Calculated properties

compound; space group; case; method; remark; result
Sr2CdH6; I4/mmm, no. 139; -; LDA; doubtful: the gap is so narrow that the bands may be inverted; harmonic mean of the directional hole effective masses 0.225 m0
ordered GaI0.5Br0.5; C2/m, no. 12; -; vdW-DF-C09; -; harmonic mean of the directional hole effective masses 0.139 m0
Li3AgY4Se8; P-3m1; -; LDA; -; harmonic mean of the directional hole effective masses 0.328 m0
tin oxalate; C2/c, no. 15; -1% isotropic strain within the (001) plane; vdW-DF-cx; doubtful; harmonic mean of the directional hole effective masses 1.366 m0
ZnAl2O4 spinel; Fd-3m; +2.4% biaxial strain in the (111) plane; r²SCAN; -; "harmonic mean of the directional hole effective masses 0.907 m0; energy difference ΔE with respect to the unstrained lattice 14.76 meV/atom; mean in-plane stress σ_∥ (positive = tensile) 10.32 GPa"
Na2ScInCl6; R3, no. 146; +2.25% [1-100] uniaxial strain; r²SCAN; doubtful; harmonic mean of the directional hole effective masses 8.722 m0
C10H16N2O3Te4; C2/c, no. 15; -; rVV10; doubtful: two programs disagree under rVV10; harmonic mean of the directional hole effective masses 3.768 m0
Ta2Se5; Pmmn; -3% biaxial strain in the (001) plane; GLLB-SC; doubtful; harmonic mean of the directional hole effective masses 0.599 m0
lanthanum orthotantalate; Pbca, no. 61; biaxially strained by +2.4% in the (001) plane, cell otherwise fixed; r2SCAN+SOC; -; "harmonic mean of the directional hole effective masses 1.017 m0; energy difference ΔE with respect to the unstrained lattice 18.97 meV/atom; mean in-plane stress σ_∥ (positive = tensile) 8.240 GPa"
scandium digermanate; C2/m, no. 12; at 9 GPa; r²SCAN; doubtful; harmonic mean of the directional hole effective masses 2.298 m0
Sr3ZrTi2O9; P-3m1, no. 164; using the Ba3ZrTi2O9 cell parameters; AM05; -; harmonic mean of the directional hole effective masses 1.308 m0
C20H28F2O4; P2_1/c, no. 14; -; rVV10; doubtful; harmonic mean of the directional hole effective masses 7.590 m0